DFT results

r²SCAN run on Ti2NbSb (P4/mmm) finished: ρλ figure of merit for basal-plane transport = 14.69 10⁻¹⁶ Ω m², (ρλ)_c = 11.43 10⁻¹⁶ Ω m²
GGA-PBEsol run on SrPtCu4 (P-6m2) finished: ρλ figure of merit for basal-plane transport = 20.02 10⁻¹⁶ Ω m², (ρλ)_c = 17.57 10⁻¹⁶ Ω m², ν (Hill average) = 0.318, polycrystalline longitudinal elastic wave velocity vl = 4.346 km s⁻¹, aggregate shear-wave velocity VS = 2.247 km s⁻¹, Debye temperature from elastic wave velocities = 298.0 K
r²SCAN run on Sc2PdAg (P4/mmm) finished: ρλ figure of merit for basal-plane transport = 8.021 10⁻¹⁶ Ω m², (ρλ)_c = 8.227 10⁻¹⁶ Ω m²
GGA-PBEsol run on CuRh2 (P-3m1), same cell size and shape as IrRh2 finished: ρλ figure of merit for basal-plane transport = 5.559 10⁻¹⁶ Ω m², (ρλ)_c = 6.891 10⁻¹⁶ Ω m²
r²SCAN run on ZrTi2Ru (P4mm) finished: ρλ figure of merit for basal-plane transport = 8.092 10⁻¹⁶ Ω m², (ρλ)_c = 14.99 10⁻¹⁶ Ω m²
optB88-vdW run on OsB (P-6m2) finished: ρλ figure of merit for basal-plane transport = 8.684 10⁻¹⁶ Ω m², (ρλ)_c = 15.49 10⁻¹⁶ Ω m²
GGA-PBEsol run on TiCuZn (P4mm) finished: ρλ figure of merit for basal-plane transport = 5.990 10⁻¹⁶ Ω m², (ρλ)_c = 11.99 10⁻¹⁶ Ω m², ν (Hill average) = 0.368
r²SCAN run on MgRhCu2 (I-4m2), same cell size and shape as MgAgCu2 finished: ρλ figure of merit for basal-plane transport = 10.57 10⁻¹⁶ Ω m², (ρλ)_c = 10.11 10⁻¹⁶ Ω m²